We ran DFT (r2SCAN) on the (11-20) surface of Fe3CoSi4 (P31) and found that its surface formation energy is 2.13 J/m^2. We ran r2SCAN+rVV10 on cesium molybdenum oxide (CsMo2O6) (No. 160) (spin-restricted) and found that its volume is 15.2 Å³/atom. When cesium silver indium telluride (Cs2AgIn3Te6) (No. 15) (temperature: 300) is calculated with Boltzmann equation in r2SCAN+rVV10, the direction-averaged lattice thermal conductivity κL at 300 K from dispersion-corrected r2SCAN is 0.24 W/(m K), the lowest directional κL at 300 K (r2SCAN, phonon BTE) is 0.21 W/(m K), the ratio of κL in the most conductive direction to that in the least conductive at 300 K (Boltzmann transport, r²SCAN) is 1.23, the average phonon linewidth-to-frequency ratio at 300 K from the Boltzmann transport equation with r2SCAN is 6.87 % and the coherence fraction κC/(κP + κC) at 300 K from r2SCAN BTE calculations is 59.72 %. When iron cobalt germanide (FeCoGe4) (No. 65) is calculated with DFT (r2SCAN), the volume is 16.6 Å³/atom. When rhombohedral LaCuO3 is calculated with r2SCAN+U, the stabilization energy of the best altermagnetic state over the best non-altermagnetic state is 130.1 meV per magnetic atom, the average altermagnetic (AM) splitting of opposite-spin bands is 0.031 eV and the max. AM spin splitting is 0.17 eV. When Tb4MgAs4Te (No. 82) (temperature: 300) is calculated with Boltzmann equation in PET-OMat, on a structure that the potential relaxed and DFT didn't (remark: without scattering by electrons; metallic, and in good metals electrons carry most of the heat; the lattice part leaves out scattering by electrons, so may be too high), the lattice thermal conductivity along the b axis at 300 K from the Boltzmann transport equation with a machine-learning potential is 2.88 W/(m K) and the κph ∥ c (300 K, BTE, ML potential) is 3.37 W/(m K). When BiPo2Te2 (R-3m) is calculated with rev-vdW-DF2, the volume is 35.0 Å³/atom. When the Zr2CoNiGeSb(1 0 1) surface (No. 11) is calculated with DFT (r2SCAN), the WF is 3.63 eV. We ran DFT (r2SCAN) on osmium aluminum silicide (Os4AlSi3) (No. 146) and found that its spin polarization P of the electric current (P < 0 for minority spin) is 0.00 %, its lowest Drude plasma frequency in any crystal direction is 2.54 eV, its ωp (maximum over directions) is 2.56 eV, its resistivity–mean free path product is 22.4 10⁻¹⁶ Ω m², its product of bulk resistivity and mean free path along the most favourable axis is 22.3 10⁻¹⁶ Ω m² and its worst-axis ρλ product is 22.5 10⁻¹⁶ Ω m². We ran hybrid DFT (HSE06) on Ag3Ir5S9 (P-31m) and found that its volume is 18.9 Å³/atom. When scandium thallium oxide (Sc5Tl2O2) (No. 123) is calculated with the Boltzmann equation for a metal (on r2SCAN's electron-phonon coupling, with PBEsol's spin-orbit correction), the electron mean free path λ at 300 K (r2SCAN, with any SOC correction) is 7.6 nm, the phonon-limited electrical resistivity at 300 K is 47.64 uOhm cm, the r2SCAN resistivity of a square wire of width 8 nm at 300 K, including any spin-orbit correction is 52.5 uOhm cm, the r2SCAN Drude scattering time τ of electrons at 300 K, including any SOC correction is 25.9 fs, the resistivity anisotropy ρ_max/ρ_min (r2SCAN, with any spin-orbit correction) is 6.39 and the minimum over directions of the phonon-limited resistivity ρ at 300 K (r2SCAN, with SOC correction if any) is 34.25 uOhm cm. When tungsten molybdenum oxide (WMo2O6) (No. 136) (double counting: following, bands: r2scan, kelvin: 600, wavelength: 633) is calculated with r2SCAN+DMFT at 600 K with no U on the anions, paramagnetic, at long wavelengths, the DMFT refractive index n in the long-wavelength limit is 3.87.